1. SiO2/Si0.75Ge0.25(110) interface with the Si0.75Ge0.25 strained to Si, Si dangling bond (backed by three Si, a centre of the Pb family) near the interface, 0.8 Å into the Si0.75Ge0.25 from interface 2: TASK (remark: one site in one model; shallow levels aren't counted) stable charge with the Fermi level at the VBM of Si0.75Ge0.25 0.00 e, stable charge with the Fermi level at the CBM of Si0.75Ge0.25 -1 e
2. monoclinic hafnium(IV) oxide (space group P21/c), vanadium at the Hf position, in its lowest form at each charge: DD-r²SCAN (remark: not checked against measurements) relaxation volume (charge 0) -5.7 Å³
3. vacancy-compensated Ca-doped wurtzite AlN (Ca on 12.5% of cation sites, vacancies on 4.17% of N sites), stress-free, one quasi-random Al42Ca6N46 cell: DFT (LDA) (remark: not checked against measurements) lattice constant a 3.160 Å, lattice constant c 4.972 Å
4. H adsorbed on clean Ni(110), coverage 23.6 nm⁻², reaction 1/2 H2(g) → H(surface), 0.68 nm² cell: RPBE//r²SCAN+rVV10 (remark: r2SCAN+rVV10 missed its lab check; its electronic state is in doubt) mean reaction energy (from zero up to this coverage) -0.19 eV, mean reaction energy (from 17.7 per nm² up to this coverage) -0.03 eV